Computed values

SrPd2As2 [#139], wavelength: 633, thickness: 10 by GGA-PBEsol => colour coordinate a* 2, CIE 1976 colour parameter b* 3, chroma √(a*² + b*²) 3, flat-surface solar absorptance 47 %, visible light transmission (VLT) at 10 nm film thickness 39 %, photon-energy span of the hyperbolic band 0.00 eV
KCu4S3 [#123], wavelength: 2480, thickness: 10 by r²SCAN => colour coordinate a* -7, CIE 1976 colour parameter b* 2, chroma √(a*² + b*²) 7, flat-surface solar absorptance 75 %, visible light transmission (VLT) at 10 nm film thickness 76 %, photon-energy span of the hyperbolic band 0.00 eV
Cu3MgS8 [P21], wavelength: 633, thickness: 10 by r²SCAN => colour coordinate a* -6, CIE 1976 colour parameter b* -17, chroma √(a*² + b*²) 18, flat-surface solar absorptance 60 %, visible light transmission (VLT) at 10 nm film thickness 81 %, photon-energy span of the hyperbolic band 0.00 eV
LiBiSb [#216], wavelength: 250, thickness: 10 by r²SCAN => colour coordinate a* 0.00, CIE 1976 colour parameter b* 1, chroma √(a*² + b*²) 1, flat-surface solar absorptance 4 %, visible light transmittance of a 10 nm thick film 32 %, photon-energy span of the hyperbolic band 0.00 eV
Li2PtSb [#216], wavelength: 633, thickness: 10 by GGA-PBEsol => colour coordinate a* 7, CIE 1976 colour parameter b* -18, chroma √(a*² + b*²) 20, flat-surface solar absorptance 41 %, visible light transmission (VLT) at 10 nm film thickness 70 %, photon-energy span of the hyperbolic band 0.00 eV
Na20Sr6P3 [#147], wavelength: 633, thickness: 10 by r²SCAN => colour coordinate a* 6, CIE 1976 colour parameter b* 25, chroma √(a*² + b*²) 25, flat-surface solar absorptance 23 %, visible light transmission (VLT) at 10 nm film thickness 83 %, photon-energy span of the hyperbolic band 0.20 eV
KMo3S3 [#176], wavelength: 633, thickness: 10 by r2SCAN+rVV10 => colour coordinate a* 0.00, CIE 1976 colour parameter b* -9, chroma √(a*² + b*²) 9, flat-surface solar absorptance 64 %, visible light transmission (VLT) at 10 nm film thickness 45 %, photon-energy span of the hyperbolic band 0.49 eV
Dy5ZrS8 [#71], wavelength: 555, thickness: 200 by GGA-PBEsol => colour coordinate a* -1, CIE 1976 colour parameter b* -21, chroma √(a*² + b*²) 21, flat-surface solar absorptance 62 %, visible light transmission (VLT) at 200 nm film thickness 17 %, photon-energy span of the hyperbolic band 0.00 eV
Li3Pt2F [#166], wavelength: 633, thickness: 10 by r2SCAN+rVV10 => colour coordinate a* 0.00, CIE 1976 colour parameter b* 7, chroma √(a*² + b*²) 7, flat-surface solar absorptance 41 %, visible light transmittance of a 10 nm thick film 61 %, photon-energy span of the hyperbolic band 1.45 eV
NaPtB [#187], wavelength: 633, thickness: 10 by GGA-PBEsol => colour coordinate a* 10, CIE 1976 colour parameter b* -24, chroma √(a*² + b*²) 26, flat-surface solar absorptance 36 %, visible light transmission (VLT) at 10 nm film thickness 55 %, photon-energy span of the hyperbolic band 0.42 eV
CuS [#187], wavelength: 633, thickness: 200 by GGA-PBEsol => colour coordinate a* -12, CIE 1976 colour parameter b* -6, chroma √(a*² + b*²) 13, flat-surface solar absorptance 60 %, visible light transmission (VLT) at 200 nm film thickness 2 %, photon-energy span of the hyperbolic band 0.83 eV